DFT results

CCCHCO on Mo(110) by rev-vdW-DF2 => smallest bond length between C of the adsorbate and Mo of the surface 2.03 Å, smallest bond length between O of the adsorbate and Mo of the surface 2.14 Å, maximum C–C bond distance in the adsorbate 1.45 Å, C–H bond distance in the adsorbate 1.09 Å, C–O bond distance in the adsorbate 1.34 Å